First-principles data

[PBEsol] SrNi2Ag3 in P6/mmm, -1% biaxial strain in the (0001) plane: unit-cell edge length a = 5.398 angstrom, c-axis lattice parameter = 4.212 angstrom, volumetric mass density = 8.259 g cm⁻³, mean nearest-neighbor separation = 2.703 angstrom, shortest bond length from Sr to its first coordination sphere = 3.116 angstrom, maximum first-shell bond length around strontium = 3.423 angstrom
[rev-vdW-DF2] NbSTe in P-6m2, P-6m2-type order, 5% pairs of dissimilar atoms (remark: doubtful: it includes the strain energy of another functional's geometry): total energy with respect to the P-6m2 configuration with 30% unlike-atom pairs = -4.069 meV atom⁻¹